DFT results

1. cleavage of the Si-N bond in Si(NHSiH3)2F-NHSiH3 (Si3N4 cluster model) by aqueous HF in the presence of HCl, 3 extra explicit H2O, [preassociated etchant] = 1 M, associative mechanism: PBE0-D3(BJ)/SMD//B3LYP-D4 (remark: this method missed its lab check; the change with temperature is unreliable; ωB97M-V's Si-N barriers are far below those from measured etch rates) log10 of the reaction rate per bond in 1/s from the Eyring equation at 80 °C with the preassociated etchant complex at 1 M 6.5
2. titanium trialuminide (I4/mmm), diffusion of interstitial N, highest-energy transition state of (001) in-plane migration, N with 3 Al and 1 Ti neighbors: DFT-r2SCAN lower local-mode energy ħω_⊥ of nitrogen transverse to the path (frozen host) 64 meV, energy ħω of the higher of the two N modes transverse to the diffusion path (frozen lattice) 80 meV
3. the aqueous cleavage of the Si-H bond of SiF3-H by OH⁻, 3 further explicit waters, etchant at 1 mol/L, associative path: r2SCAN-D4/SMD//B3LYP-D4 (remark: this method missed its lab check) reactant-complex free energy at 25 °C, referenced to the free reactants 28.9 kJ mol⁻¹, free energy of the adduct intermediate relative to the isolated reactants at 25 °C -71.2 kJ mol⁻¹, Gibbs energy of the second transition state relative to the separated reactants (Si-O forms, Si-H breaks and 3 H transfers, 25 °C) 6.7 kJ/mol, Gibbs free energy of the product complex relative to the separated reactants at 25 °C -163.2 kJ mol⁻¹
4. gas-phase reaction Sn(SMe)4 → Sn(SMe)3 + SMe: ωB97M(2)//PBE0-D3(BJ) (remark: not checked against measurements) bond-breaking enthalpy at 298 K 280.3 kJ mol⁻¹
5. an isolated pair of neutral N and Ne atoms, lowest electronic state found, head-on collision, by centre-of-mass energy: scalar-relativistic ωB97M-V (remark: not checked against measurements) internuclear separation at closest approach for E = 1 eV 1.866 Å, internuclear separation at closest approach for E = 3 eV 1.580 Å, internuclear separation at closest approach for E = 10 eV 1.103 Å, internuclear separation at closest approach for E = 30 eV 0.837 Å, internuclear separation at closest approach for E = 100 eV 0.613 Å, internuclear separation at closest approach for E = 300 eV 0.4362 Å
6. tantalum mononitride (P-6m2), unsupported nanowire of diameter 0.61 nm with its axis along [2-1-10], made, 8 atoms per unit cell, composition Ta4N4, T = 300 K, transport along the wire axis: RPBE on rescaled r2SCAN geometries (remark: not checked against measurements) ballistic-limit conductance (chemical potential shift Δμ = -0.2 eV) 2.08 G₀, ballistic-limit conductance (chemical potential shift Δμ = -0.1 eV) 2.87 G₀, ballistic-limit conductance (chemical potential shift Δμ = +0.1 eV) 2.95 G₀, ballistic-limit conductance (chemical potential shift Δμ = +0.2 eV) 2.26 G₀
7. cadmium telluride (F-43m), fully relaxed (111)[1-10] shear deformation: DFT-r2SCAN stored elastic energy under 1.4% shear deformation 0.2 meV atom⁻¹, stored elastic energy under 3.5% shear deformation 1.4 meV atom⁻¹, stored elastic energy under 7% shear deformation 5.6 meV atom⁻¹, stored elastic energy under 10.5% shear deformation 12.4 meV atom⁻¹, stored elastic energy under 14% shear deformation 21.7 meV atom⁻¹, stored elastic energy under 17.5% shear deformation 33.2 meV atom⁻¹
8. intermediate in the aqueous cleavage of the Ge-F bond of [GeF5-F]²⁻ by acid hydrolysis with H3O⁺, 3 further explicit waters, etchant at 1 mol/L, dissociative path; at this point: with the bond broken and nothing in its place: B3LYP-D4/C-PCM r(Ge–F_leaving) 5.183 Å